Formula, System, Functional, Remark, Hirshfeld charge on the Ir atom [e], Hirshfeld spin population on the Ir atom
gaseous IrCp(py)⁻, "doublet, rearranged, anion of: (cyclopentadienyl)(pyridine)iridium", ωB97X-D3(BJ), the ion is at best metastable, 0.08, 0.25